Calculated properties

r2SCAN+D3(BJ) predicts that C<sub>5</sub>H<sub>5</sub>Cl<sub>3</sub>Ti (P2<sub>1</sub>/m) has a calculated VBM–CBM gap of 2.80 eV.
DFT-PBEsol gives ZrCo<sub>2</sub>Ge<sub>3</sub> (I4/mmm) (-3% biaxial (001) strain at constant perpendicular cell length) a density of states within about 0.4 eV of the Fermi energy of 0.618 states/eV per atom, an E<sub>strain</sub> of 30.30 meV/atom and a half-trace of the in-plane stress tensor (compression negative) of -11.25 GPa.
hybrid DFT (HSE06) gives paramontroseite vanadium(IV) oxide (-1.6% isotropic strain within the (010) plane) a maximum site-projected spin moment of 0.809 μ_B.
hybrid DFT (HSE06) predicts that TiTa<sub>4</sub>Mn<sub>5</sub> (P4/mmm) has a bulk elastic modulus of 241 GPa.
DFT (r2SCAN) predicts that Y<sub>3</sub>ScO<sub>6</sub> (R-3) has an average electron effective mass of 0.59 mₑ.
hybrid DFT (HSE06) predicts that La3Ag3Si2Ge (P-62m) (on the lattice of Gd3Ag3Si2Ge) has a calculated VBM–CBM gap of 0.00 eV.
DFT (r2SCAN) predicts that KMgCuSe<sub>2</sub> (P2/c) has a calculated VBM–CBM gap of 2.53 eV.
vdW-DF2 gives BaSrCu2S2F2 (P4mm) a lowest optical phonon frequency at Γ (imaginary shown as negative) of -45.06 cm^-1.